Calculated properties

1. Li2TiO3 (space group Immm), (010) surface, 3.9 Å film: PBEsol+U EA 2.3 eV
2. Ta2O5 (space group Cmmm), (010) surface, 6.6 Å film: BLYP EA 3.4 eV; vs experimental value: Ta2O5 (phase not stated): electron affinity = 3.3 eV
3. Bi₂Sb₄Se₃Te₆, 2D slab: DFT-r2SCAN EA 4.4 eV
4. Sn₃SSe₅ (space group P31m), 2D slab, 1L nanosheet: rev-vdW-DF2 (remark: doubtful) EA 5.5 eV
5. (110)-oriented BC₂N surface (space group P222₁), d_slab = 5.1 Å: DFT-PBEsol EA 4.3 eV
6. ordered In₀.₅Ga₀.₅Se (space group R3m), 2D slab, 1L nanosheet: DFT (LDA) (remark: doubtful) EA 4.6 eV
7. antimony(III) bromide (space group R3̄), 2D slab, thickness of 4 layers: PBE+D3(BJ) EA 4.2 eV
8. (010)-oriented orthorhombic vanadia surface (space group Pmmn), d_slab = 17.5 Å: DFT (LDA) EA 6.0 eV; vs experimental value: V2O5 (Pmmn): electron affinity = 6.46 eV